First-principles data

S(O)2(OH)(OOH) + SiH(SiH3)(OSiH3)2 → H2SO4 + Si(OH)(SiH3)(OSiH3)2 (in water), 1 mol dm⁻³ in pure water, undissociated forms, no explicit solvent | ωB97M-V/C-PCM//B3LYP-D4 (remark: checked against only a few measurements) | reaction Gibbs energy ΔrG at 25 °C: -467.7 kJ mol⁻¹
indium phosphide, native P interstitial (P(i)), charge 0, Cs symmetry, local vibrational mode: the highest of 3 found about its light atoms, mainly a stretch of P-P | HSE06 at r2SCAN's lattice | harmonic wavenumber for a supercell of 64 lattice sites with single-k-point sampling: 522 cm^-1
reaction Al(CH3CH(CH2)CH3)Cl2* → Al(CH3CH(CH2)CH3)Cl* + Cl* on Al/Cu-terminated η2-CuAl(001) (axes b < c < a) | harmonic transition-state theory on optB88-vdW//rev-vdW-DF2 (remark: the same calculation in rev-vdW-DF2 missed its lab check on barriers) | log10 kf(200 °C) in s⁻¹: 7.0 | log10 kf(300 °C) in s⁻¹: 8.0 | log10 kf(400 °C) in s⁻¹: 8.8 | log10 of the site-normalized backward rate constant in s⁻¹ at unit coverages, 300 °C: 9.2 | log10 of the reaction probability per gas-surface collision at 300 °C: 0.0
reaction ReO2Cl3(g) + e⁻ → ReOCl3⁺(g) + O(g) + 2e⁻ | CCSD(T)//ωB97X-D3(BJ) (remark: not checked against measurements; some of this molecule's thresholds have a large triples correction) | 0 K thermochemical limit for the reaction: 13.51 eV